HSE06 hybrid DFT run on Be2Si2As3P in Pm, No. 6 finished: mixing energy relative to BeSiP2 and BeSiAs2 in the Pmn21 structure = 2.456 meV per atom